Calculated properties

r2SCAN predicts that Sc4AgAu2Ga (R-3m) has an ε″ (interband, 0.5 eV) of 39, an ε″ (interband, 0.75 eV) of 11, an ε″ (interband, 1 eV) of 9.5, an ε″ (interband, 1.25 eV) of 9.3, an ε″ (interband, 1.5 eV) of 8.1 and an ε″ (interband, 2 eV) of 11.
r2SCAN predicts that Ba2AlGe2 (Ibam) has an ε″ (interband, 3 eV) of 10 and an ε″ (interband, 5 eV) of 6.8.